Calculations on O at an interstitial site in vanadium carbide (VC) in Fm-3m (O takes a site of C and pushes that atom out, under 1 bar of O2, if no compound forms) with RPBE on rescaled r2SCAN geometries (remark: not checked against measurements; run without spin, though r2SCAN would give the crystal moments) yield a base-10 logarithm of the solid solubility of oxygen at 100 °C in atoms per matrix atom of -11.5, a base-10 logarithm of the solid solubility of oxygen at 400 °C in atoms per matrix atom of -8.1 and a base-10 logarithm of the solid solubility of oxygen at 800 °C in atoms per matrix atom of -6.4.

With r2SCAN meta-GGA, we obtain for O at an interstitial site in titanium carbide (TiC) in Fm-3m (O takes a site of C and pushes that atom out, under 1 bar each of H2O and H2, if no compound forms) (remark: not checked against measurements) a base-10 logarithm of the solid solubility of oxygen at 100 °C in atoms per matrix atom of -16.9, a base-10 logarithm of the solid solubility of oxygen at 400 °C in atoms per matrix atom of -10.0 and a base-10 logarithm of the solid solubility of oxygen at 800 °C in atoms per matrix atom of -6.7.